Calculated properties

When the band of the symmetric C-H stretch of CH3 bonded to C (2 modes per cell) at the reacting site before the step O-H* + (O)2Hf(NEtMe)2* → (O)3Hf(NEtMe)* + HNEtMe (earlier: Hf(NEtMe)4 binds at O-H and loses NEtMe as HNEtMe, then the grafted group loses NEtMe as HNEtMe to another O-H) on amorphous SiO2 with 4.1 OH per nm² (1.5 nm² cell) is calculated with r2SCAN+rVV10 (remark: one small patch, and a learned potential made the glass), the mean internuclear distance r of the bonds taking part in the stretch is 1.095 angstrom and the bond-parallel Cartesian force constant k∥ between the two bonded atoms is 29.4 eV/Å².

We ran DFT-PBEsol on the band of the antisymmetric N-H stretch of NH2 bonded to Si (one mode per cell) at the reacting site after the step N-H* + Hf(NMe2)4 → N-Hf(NMe2)3* + HNMe2 on β-Si3N4(0001) with 6.0 NH2/nm² and 6.0 NH/nm² (slab model with a cell area of 1.5 nm²) (remark: the product may have lower forms) and found that its mean internuclear distance r of the bonds taking part in the stretch is 1.024 angstrom.

When the band of the C-O stretch of O bonded to C and two Mo (the higher in wavenumber of 2 such; one mode per cell) at the reacting site after the step W(CO)6 → W(CO)5* + CO* on clean Mo(110) surface (slab model with a cell area of 1.1 nm²) is calculated with DFT-PBEsol (remark: the product may have lower forms), the mean internuclear distance r of the bonds taking part in the stretch is 1.281 angstrom.

We ran rev-vdW-DF2 on the band of the Ga-O stretch of O bonded to Ga and Si (one mode per cell) at the reacting site after the step O-Si(SiCl3)Cl2* + H2O → O-Si(SiCl3)Cl(OH)* + HCl (earlier: Si2Cl6 binds at O-H and loses Cl as HCl; SiCl3 = trichlorosilyl) on amorphous InGaZnO4 with 6.9 OH per nm² (1.2 nm² cell) (remark: one small patch, and a learned potential made the glass; the product may have lower forms) and found that its mean internuclear distance r of the bonds taking part in the stretch is 1.813 angstrom.

When the band of the antisymmetric N-C stretch of CH3 bonded to N (mixed with the rock of CH3 bonded to N; the higher in wavenumber of 2 such; 3 modes per cell) at the reacting site after the step Hf(NMe2)4 → Hf(NMe2)3* + NMe2* on clean Ir(111) surface (slab model with a cell area of 1.0 nm²) is calculated with r2SCAN+rVV10 (remark: the product may have lower forms), the mean internuclear distance r of the bonds taking part in the stretch is 1.457 angstrom, the bond-parallel Cartesian force constant k∥ between the two bonded atoms is 19.1 eV/Å² and the share of the assigned vibration in the band is 62 %.

When the band of the symmetric Si-C stretch of CH3 bonded to Si (mixed with the bend of SiH bonded to three Si; one mode per cell) at the reacting site after the step Si-H* + SiMe3(NMe2) → Si-SiMe3* + HNMe2 on H-terminated Si(111) (one H per surface Si atom) (slab model with a cell area of 1.2 nm²) is calculated with rev-vdW-DF2 (remark: the product may have lower forms), the mean internuclear distance r of the bonds taking part in the stretch is 1.884 angstrom.

When the band of the O-H stretch of hydrogen-bonded OH bonded to two Hf (the lower in wavenumber of 2 such; one mode per cell) at the reacting site after the step O-H* + SiCl4 → O-SiCl3* + HCl on hydroxylated m-HfO2(-111) with 2.3 terminal and 2.3 bridging OH groups per nm² (slab model with a cell area of 1.3 nm²) is calculated with rev-vdW-DF2 (remark: the product may have lower forms), the mean internuclear distance r of the bonds taking part in the stretch is 1.005 angstrom.